First-principles data

crystal	space group	case	functional	remark	result
amorphous 4:2:3 indium-gallium-zinc oxide	-	O atom (bonded to 2 Ga and 1 Zn; 3.34 Å from the defect) at an O vacancy (charge 0; the missing O was bonded to 1 In, 1 Ga and 1 Zn; nearest metals Ga at 1.7 Å, Zn at 1.9 Å, In at 2.4 Å, Zn at 3.0 Å and Zn at 3.5 Å)	LAK on r2SCAN geometries	such values missed their lab check; a learned potential made the glass	quadrupole coupling C_Q of ¹⁷O 4.25 MHz
diamond-cubic Ge	Fd-3m	S on Ge's site next to a vacancy of Ge, at the measured lattice, charge -1, spin 1/2, about Cs symmetry, nucleus: Ge with 3 Ge at 2.48 to 2.53 Å, with the most spin, mean of 2 alike	PBEsol on HSE06 geometries	probably depends on the cell's size; sensitive to the k-mesh; the isotropic part lacks core polarization	isotropic ⁷³Ge hyperfine coupling a -126 MHz; axial ⁷³Ge hyperfine coupling b (A∥ = a + 2b) -4.22 MHz
aluminum nitride (AlN)	-	magnesium–titanium defect pair (Mg_{Al}–Ti_{Al}), charge +1, spin 1/2, about Cs symmetry, nucleus: N with 3 Al at 1.91 Å and 1 Mg at 2.21 Å, with the most spin	HSE06	-	net p spin on the atom (in its PAW sphere) 0.431 electrons
one Zr atom on substrate-free monolayer 1H-MoSe2 with an isolated O_Se point defect in the top Se sublayer	-	-	r2SCAN+rVV10	this method missed its lab check; a lower state that displaces an atom of the sheet isn't counted	binding energy (at its deepest site, against the free atom, positive if bound) 4.18 eV; energy relative to bulk Zr (at its deepest site) 1.78 eV; energy relative to an adatom on the pristine sheet (at its deepest site) -1.80 eV
amorphous In-Zn oxide (In:Zn = 2:1)	-	In atom (bonded to 6 O; 3.61 Å from the defect) at an O vacancy (charge +2; the missing O was bonded to 3 In; nearest metals In at 2.3 Å, In at 2.7 Å, In at 2.8 Å, Zn at 2.9 Å and Zn at 3.0 Å)	LAK on r2SCAN geometries	such values missed their lab check, which had only other elements; a learned potential made the glass; includes a lasting rearrangement of the glass	quadrupole coupling C_Q of ¹¹⁵In 292 MHz
inward diffusion of P at the stepped Ru(10-15) surface	-	1.0 P atoms/nm², from its most stable site on the surface to that 2.15 to 4.3 Å deep	rev-vdW-DF2	not checked against measurements; a lower route may have been missed	overall barrier (without zero-point energy) 6.36 eV; zero-point correction to the barrier 0.02 eV; rate prefactor (300 °C) 2.1e+12 s⁻¹
pseudomorphic Al0.25Ga0.75As on GaAs(001)	-	As atom (bonded to 1 Al at 2.43 Å and 3 Ga at 2.45 to 2.48 Å; 4.1 Å from the defect's centre; 4.9 Å into the Al0.25Ga0.75As from the interface) at Ga on As's site (charge -1; spin moment 1 μB; 4.9 Å into the Al0.25Ga0.75As from the interface) in a stack	PBEsol ΔSCF on HSE06 geometries	atoms' shifts narrowly missed their lab check; one small model of the interface; the alloy is an ordered stand-in; the mean of any spin-split line; not converged with the cell's size	core-level As 3d binding-energy shift (relative to the same atom without the defect) -0.31 eV
a-In-Ga-O (cation ratio In:Ga = 3:1)	-	12 O atoms (those within 4 Å of the defect) at an O vacancy (charge +2; the missing O was bonded to 4 In; nearest metals In at 2.1 Å, In at 2.2 Å, In at 2.4 Å, In at 2.6 Å and In at 3.5 Å)	r2SCAN	not checked against measurements; a learned potential made the glass; the structure isn't a minimum in HSE06; without the cell's charged background, about 0.2 eV higher per unit of positive charge	mean initial-state O 1s binding-energy shift (relative to the same atoms without the defect) 0.01 eV
gallium nitride (GaN)	P63mc, No. 186	F substituting for N at a mixed (a+c) threading dislocation, 1/3⟨11-23⟩(1-100) slip system, dislocation line along [0001], lowest-energy core configuration found, 1 defect per 10.4 Å of dislocation length	HSE06 on r2SCAN geometries	the same calculation in r2SCAN missed its lab check in Si; may not be converged with the cell's size	binding energy to the dislocation (positive if they attract, charge +2) 2.62 eV; binding energy to the dislocation (positive if they attract, charge 0) 4.39 eV
amorphous 3:1:2 indium-gallium-zinc oxide	-	O atom (bonded to 3 In and 1 Zn; 3.96 Å from the defect) at interstitial H (charge -1; as H on metal; nearest metals Zn at 1.7 Å, In at 1.9 Å, In at 2.2 Å, In at 2.8 Å and In at 3.2 Å)	r2SCAN	not checked against measurements; a learned potential made the glass; usually not the lowest form at this charge; without the cell's charged background, about 0.2 eV higher per unit of positive charge; with the core hole its sign may differ	initial-state O 1s binding-energy shift (relative to its element's mean in the defect-free film) -0.35 eV; initial-state O 1s binding-energy shift (relative to the same atom without the defect) 0.02 eV
the reaction Ir(acac)3* → Ir(acac)2* + acac* on Ir(111) precovered with 3.7 CH3 per nm²	-	1.61 nm² cell, acac: acetylacetonate	rev-vdW-DF2	DFT didn't follow the whole path	Ir-O distance in the transition state (breaking bond) 2.08 Å; magnitude of the transition state's imaginary frequency (rigid slab) 106 cm-1; net Bader charge on the adsorbate in the transition state -0.54 e; zero-point correction to the forward barrier -0.01 eV
cleavage of the B–O bond in the borosilicate glass model cluster BF2–OSi(OH)3 by aqueous F⁻	-	associative pathway, 3 additional explicit waters, etchant concentration 1 mol/L	ωB97M-V/C-PCM//B3LYP-D4	this method missed its lab check; the vibrations don't confirm a saddle	Gibbs energy barrier at 25 °C (largest rise from the reactants or any minimum reached first, even off the path) 95.8 kJ/mol; log10 of the Eyring rate per bond in s⁻¹ (25 °C, 1 mol/L of etchant) -4.0